DFT results

We ran HSE on a pair made of a Li dopant on a Zn site and a Li dopant on a Zn site in InGaZnO₄ (IGZO) (space group P2/m) (with its cations ordered, in its lowest form at each charge) (remark: the supercell may bias an open shell's anisotropy; not checked against measurements) and found that its slope of the formation energy with tensile biaxial strain in the (001) plane (charge -1, Fermi level at the valence band top) is -22 meV/% and its slope of the formation energy with tensile strain under uniaxial stress along [100] (charge -1, Fermi level at the valence band top) is -10 meV/%.

We ran optB88-vdW//r2SCAN+rVV10 on H2 adsorbed on a full inhibitor layer of aniline (bound by aniline + OH* → C6H6N* + H2O; 2.3 per nm²) on hydroxylated m-ZrO₂(-111), bridging OH coverage 4.5 nm⁻² (1.33 nm² cell) (remark: r2SCAN+rVV10 missed its lab check on layers' densities and losses) and found that its molecular adsorption energy (negative if bound) is -0.11 eV.

When a free-standing (111) film of 5 cation layers cut from monoclinic (P21/c) HfO2 (in-plane lattice relaxed, with areas as cut, bare) is calculated with r2SCAN+rVV10 (remark: not checked against measurements), the mean cation Bader charge in cation layer 1 (counted from the surface, mean of both faces) is 2.62 e, the mean cation Bader charge in cation layer 2 (counted from the surface, mean of both faces) is 2.65 e and the mean cation Bader charge in cation layer 3 (counted from the surface, mean of both faces) is 2.65 e.

We ran r2SCAN + Boltzmann transport with a constant mean free path on TiS (titanium monosulfide) (space group P-6m2) (r2SCAN structure) (remark: not checked against measurements) and found that its transverse orbital magnetoresistance Δρ/ρ (averaged over three axes, with field times mean free path at 100 T nm) is 0.97 %, its transverse orbital magnetoresistance Δρ/ρ (averaged over three axes, with field times mean free path at 1000 T nm) is 67 %, its longitudinal orbital magnetoresistance Δρ/ρ (averaged over three axes, with field times mean free path at 100 T nm) is 0.051 % and its longitudinal orbital magnetoresistance Δρ/ρ (averaged over three axes, with field times mean free path at 1000 T nm) is 1.4 %.

We ran ωB97M-V//ωB97X-D3(BJ) on gaseous Mo(EtCp)(NO) (name: (ethylcyclopentadienyl)(nitrosyl)molybdenum) (remark: a ground state's spin is unsure) and found that its electronic energy of the singlet relative to the triplet is 0.12 eV and its electronic energy of the quintet relative to the triplet is 0.37 eV.

When substitutional Ge on the As site at the (111) extrinsic stacking fault in GaAs (gallium arsenide) (space group F-43m) (charge -1) is calculated with r2SCAN (VASP) (remark: not checked against measurements; uncertain by about 0.005 eV from the potential step across the fault), the segregation energy (on the site nearest the fault plane, negative if bound, from the side of the polar fault on which the guest's energy is lower) is 0.010 eV and the segregation energy (on the lowest site near the fault, negative if bound, from the side of the polar fault on which the guest's energy is lower) is 0.008 eV.

When an O atom (bonded to 1 In and 3 Zn; 2.85 Å from the defect) at an O vacancy (charge +2; the missing O was bonded to 3 In and 1 Zn; nearest metals Zn at 2.1 Å, In at 2.5 Å, In at 2.8 Å, In at 2.9 Å and Zn at 3.2 Å) in amorphous In-Ga-Zn-O (In:Ga:Zn = 5:1:3) is calculated with HSE06 on r2SCAN geometries (remark: such values missed their lab check; a learned potential made the glass; includes a lasting rearrangement of the glass; the sign means little, as η is near 1), the quadrupole coupling C_Q of ¹⁷O is -2.13 MHz.

When SrRu₂Ge₂ (space group I4/mmm) (r2SCAN structure) is calculated with LAK + Boltzmann transport with a constant relaxation time (remark: the same calculation in r2SCAN missed its lab check on Hall coefficients for a constant mean free path; the mean Hall coefficient's sign depends on the scattering that is assumed), the ordinary weak-field Hall coefficient at 295 K (negative if electron-like) (field along a) is -5.17 ×10⁻¹⁰ m³/C, the ordinary weak-field Hall coefficient at 295 K (negative if electron-like) (field along c) is 11.3 ×10⁻¹⁰ m³/C and the ordinary weak-field Hall coefficient at 295 K (negative if electron-like) (averaged over directions) is 0.305 ×10⁻¹⁰ m³/C.

We ran r2SCAN ΔSCF on r2SCAN+rVV10 geometries on a surface O atom (bonded to Si, and to Sn of the adsorbate; 0.4 Å below the adsorbate-free surface's top heavy atom) beside reacted Sn(NMe2)4 (turned into C8H25N4Sn (with H from the slab, on O)) on SiO₂ (amorphous, 4.1 surface OH per nm²) (coverage 0.69 per nm²) (remark: its lab check passed, but had no case like this; one small patch, and a learned potential made the glass; the surface is metastable, as it has a lower form; other products may be lower) and found that its core-level O 1s binding energy (from the vacuum level of the adsorbate-free surface, calibrated to one measured line) is 536.38 eV, its core-level O 1s binding-energy shift (relative to the substrate's own line) is -1.83 eV, its initial-state part of the O 1s shift (relative to the substrate's own line) is -1.10 eV and its final-state (screening) part of the O 1s shift (relative to the substrate's own line) is -0.73 eV.

When a Si atom (bonded to 4 O at 1.63 to 1.64 Å; 5.5 Å into the amorphous SiO2 from the interface) in a stack of simulation model 2 of a non-crystalline SiO₂ layer over non-crystalline InGaZnO₄ is calculated with r2SCAN ΔSCF on HSE06 geometries (remark: atoms' shifts narrowly missed their lab check; one small model of the interface; the frozen core made Si's shifts 12% too large in test molecules), the core-level Si 2p binding-energy shift (relative to the mean line inside the amorphous SiO2) is -0.03 eV.

When an F atom (bonded to B; one of 2 alike) of intact adsorbed BF3 on Ir(111), with a quarter layer of O in fcc hollows (2×2) (coverage 0.98 per nm²) is calculated with r2SCAN+rVV10 (remark: a bond of the surface opens), the bond length F-B is 1.35 Å and the height above the adsorbate-free surface's top heavy atom is 2.2 Å.

We ran transition-state theory on HSE06-D3(BJ)//r2SCAN+rVV10 on the reaction O-H* + WCl5 → O-WCl4* + HCl at a full inhibitor layer of acetylacetone (enol) (bound by Hacac + OH* → C5H7O2* + H2O; 3.6 per nm²), less one molecule per cell, on a-Al₂O₃ with an OH site density of 7.2 sites/nm² (1.11 nm² cell, gas at 10 Pa) (remark: not checked against measurements; from a constrained structure, not a true saddle; one patch of a glass that a learned potential made; the slab has a lower form; the top may be a constrained point on the way into the layer; with estimated vibrations) and found that its Arrhenius activation energy of the reaction from the adsorbed state (400 °C) is 0.67 eV, its log10 of the rate constant of the reaction from the adsorbed state in s⁻¹ (400 °C) is 8.2 and its log10 of the reaction probability per collision (400 °C) is -1.3.

We ran r2SCAN+rVV10 on ZrCl₄ on Si(110) whose top Si atoms each carry one H (coverage 0.80 per nm², intact) and found that its net Bader charge on the adsorbate is -0.02 e and its vacuum level shift on adsorption is 0.12 eV.

When the reaction RhF₆(g) + 3/2 N₂H₄(g) → Rh(s) + 3/2 N₂(g) + 6 HF(g) is calculated with rev-vdW-DF2 (remark: this method missed its lab check, putting depositions too far uphill), the electronic reaction energy is -7.61 eV, the reaction free energy with each gas at 1 bar (200 °C) is -11.31 eV, the reaction free energy with each gas at 1 bar (300 °C) is -12.01 eV and the reaction free energy with each gas at 1 bar (400 °C) is -12.71 eV.

When a Y atom (bonded to 15 C) of gaseous tris(methylcyclopentadienyl)yttrium (Y(MeCp)3) (isolated molecule) is calculated with RPBE ΔSCF on r2SCAN+rVV10 geometries (remark: its lab check passed, but lacked some of these elements; its calibration, in a metal, may not carry over; less sure for a transition metal in a compound), the core-level Y 3d5/2 binding energy (from the vacuum level, calibrated to one measured line) is 162.21 eV.

We ran GGA-PBEsol on HfO₂ in the monoclinic P21/c phase with cation-site fractions of 3.12% Gd and 3.12% Sc and a compensating O-site vacancy fraction of 1.56% (stress-free, one quasi-random Hf30GdScO63 cell) (remark: not checked against measurements) and found that its mean optical permittivity is 4.90.

When SiHI2 adsorbed on Si-terminated HfSi(210) (axes b < c < a) is calculated with RPBE//rev-vdW-DF2 (remark: the same calculation in rev-vdW-DF2 missed its lab check; an adsorbate has partly split), the formation energy (against HI(g), SiH4(g) and H2(g)) is -2.35 eV.

When the reaction Hf(NMe2)4 → C8H23HfN4* + H* (by C-H scission; Hf(NMe2)4 = tetrakis(dimethylamido)hafnium) at a full inhibitor layer of N,N-dimethylaniline (bound by PhNMe2 → C8H10N* + ½ H2; 1.9 per nm²) on clean (0001) surface of ruthenium (1.57 nm² cell) is calculated with optB88-vdW//r2SCAN+rVV10 (remark: not checked against measurements; the inhibitors move aside, over an unknown barrier), the transition-state energy (relative to the separated reactants) is 0.60 eV, the activation barrier (from the adsorbed state) is 1.65 eV, the shift of the transition-state energy by the inhibitor (inhibited less uninhibited surface, each at its best site) is 3.33 eV and the reaction energy (from the separated reactants to the adsorbed products) is 0.11 eV.

We ran ωB97M-V/SMD//B3LYP-D4 with 12 explicit outer waters on aqueous [RuF(H2O)5]⁺ (octahedral, singlet) and found that its total intrinsic atomic orbital charge on the outer waters is 0.32 e.

We ran DD-r2SCAN on a Mn dopant on a La site in hexagonal lanthanum oxide (space group P-3m1) (net spin 3 μB at charge +1 and 4 μB at charge 0, in a metastable form at charge 0) (remark: one charge is never the lowest (negative U); such values missed their lab check) and found that its vertical emission energy if radiative (electron capture at charge +1) is 2.35 eV and its vertical photoionization energy (electron release from charge 0) is 5.53 eV.

We ran ωB97M-V/SMD//B3LYP-D4 on the third intermediate in the aqueous cleavage of the Si-N bond of Si(OH)2-NH in the ring Si(OH)2NH(SiH2NH)3 (a cluster model of silicon nitride) by F⁻ (3 further explicit waters, etchant at 1 mol/L, associative path; at this point: adduct) and found that its Si-N Wiberg bond order (bond to the leaving group) is 0.39, its intrinsic atomic orbital charge on the central Si is 1.84 e, its intrinsic atomic orbital charge on the leaving N is -0.94 e and its Si-F Wiberg bond order (new bond) is 0.48.

When gaseous GeFI (name: fluoroiodogermylene) is calculated with CCSD(T)//ωB97X-D3(BJ), the vertical ionization energy is 9.77 eV.

We ran RPBE//rev-vdW-DF2 on H atom transfer from adsorbed CH₃CHCHC(CH₃)O to the Al-terminated RuAl(100) surface, leaving CH₃CCHC(CH₃)O* (remark: not checked against measurements) and found that its reaction energy (each species adsorbed separately) is 0.91 eV.

We ran r²SCAN on germanium impurity atoms dissolved in NiAl (nickel monoaluminide) (space group Pm-3m) (rich limits set by the pure elements or spontaneous vacancies, ignoring other compounds) (remark: this method missed its lab check; this route is in doubt) and found that its equilibrium activation energy of diffusion by Ni vacancies, from its most stable site (Ni-rich) is 6.34 eV, its equilibrium activation energy of diffusion by Al vacancies, from its most stable site (Ni-rich) is 2.82 eV, its equilibrium activation energy of diffusion by Ni vacancies, from its most stable site (Al-rich) is 3.17 eV and its equilibrium activation energy of diffusion by Al vacancies, from its most stable site (Al-rich) is 3.88 eV.

When the decomposition of adsorbed TaNF₂ to adsorbed TaNF and adsorbed F on the nitrogen-terminated (10-11) face of ε-TaN is calculated with RPBE//rev-vdW-DF2, the activation barrier from the adsorbed reactant is 0.57 eV.

We ran HSE06 on r2SCAN geometries on an O atom (bonded to 1 In and 2 Ga; 2.42 Å from the defect) at an O vacancy holding two H (charge 0; as two H on metals; the missing O was bonded to 1 In and 2 Ga; nearest metals Ga at 1.8 Å, In at 2.2 Å, Ga at 2.5 Å, Ga at 2.9 Å and Ga at 3.5 Å) in amorphous indium-gallium oxide (3:1 In:Ga) (remark: such values missed their lab check; a learned potential made the glass) and found that its quadrupole coupling C_Q of ¹⁷O is 6.49 MHz.

We ran transition-state theory with Eckart tunneling on PBE0-D3(BJ)//ωB97X-D3(BJ) on the gas-phase oxidative addition Rh(C2H4)2(acac) + SiH4 → RhH(C2H4)2(SiH3)(acac) (acac: acetylacetonate) (remark: the same calculation in ωB97M-V missed its lab check on rates; may be far slower at low pressure) and found that its log10 of the rate constant in cm³ molecule⁻¹ s⁻¹ (100 °C, high-pressure limit) is -16.9, its log10 of the rate constant in cm³ molecule⁻¹ s⁻¹ (200 °C, high-pressure limit) is -16.2, its log10 of the rate constant in cm³ molecule⁻¹ s⁻¹ (300 °C, high-pressure limit) is -15.7 and its log10 of the rate constant in cm³ molecule⁻¹ s⁻¹ (400 °C, high-pressure limit) is -15.3.

When the gas-phase ligand-exchange reaction RhF₆ + Si₂H₆ → RhHF₅ + SiH₃SiH₂F is calculated with PBE0-D3(BJ)//ωB97X-D3(BJ) (remark: not checked against measurements; a species has a lower, rearranged form), the reaction enthalpy at 298 K is -166.8 kJ/mol.

We ran r2SCAN+rVV10//rev-vdW-DF2 on the reaction Mo(N(CH3)2)4* → Mo(CH3NCH2)(N(CH3)2)3* + H* on Mo(110) precovered with 9.1 NH per nm² (1.75 nm² cell) (remark: the same calculation in rev-vdW-DF2 missed its lab check on clean surfaces' barriers; the layer rearranges into a higher form than its reference, and a lower one may exist) and found that its activation barrier from the adsorbed reactant is 0.57 eV, its energy of the transition state relative to the gas-phase reactant is -1.22 eV and its energy of the transition state less that on the clean surface, both relative to the gas is 2.75 eV.

We ran LAK + defect scattering theory on a Hf dopant on a Si site in CoSi₂ (cobalt disilicide) (space group Fm-3m) (remark: not checked against measurements) and found that its residual resistivity in the dilute limit is 12.8 μΩ cm per at.%.

We ran harmonic transition-state theory on RPBE//rev-vdW-DF2 on the cyclo[CH₂CH₂CH₂CH₂CH₂CH₂](a) → cyclo[CH₂CH₂CH₂CH₂CH₂CH](a) + H(a) step on a Mo₅Si₃(110) slab with Si termination (remark: no saddle was found on the path) and found that its log10 of the backward rate constant in s⁻¹ (300 °C, per site at unit coverages) is 1.0 and its log10 of the reaction probability per collision from the gas (300 °C) is -16.3.

We ran r2SCAN+rVV10 on a 4-atom W cluster on TiN(111) capped by 1 ML F occupying the N sites of the following layer (lowest heaped or upright form) (remark: a lower structure may have been missed; an idealized termination) and found that its shortest W-W distance within the cluster is 2.29 Å, its shortest distance to a surface F atom is 2.25 Å, its net Bader charge on the cluster is 0.93 e, its net Hirshfeld spin moment on the cluster is 1.0 μB and its adhesion energy against the free cluster frozen in this shape (positive if bound) is 1.64 eV.